At the r2SCAN+rVV10 level, wurtzite AlN alloyed with La at 16.7% of the cation sites ((0001) thin film under +1% biaxial strain, one quasirandom Al$_{40}$La$_{8}$N$_{48}$ supercell) shows an effective coordination of Al atoms of 3.9, an average bond distance of Al to its bonded neighbors of 1.923 Å, an effective coordination of La atoms of 4.1, an average bond distance of La to its bonded neighbors of 2.350 Å, an effective coordination of N atoms of 3.5 and an average bond distance of N to its bonded neighbors of 1.933 Å.